crystal, system, method, remark, length of the N–C bond [Å], adsorbate–surface N–Si bond length [Å], perpendicular height above the outermost heavy atom of the adsorbate-free substrate [Å]
"F/Si(100)-(2×1) (1 ML, one F per dimer atom)", "N atom (in C2H6N; bonded to 2 C, and to Si of the surface) of reacted Ta(NMe2)5 (split into C8H24FN4Ta (with F from the slab, with no bond to the surface) and C2H6N (on Si)), coverage 0.85 per nm²", r²SCAN+rVV10, other products may be lower, 1.45, 1.71, 0.2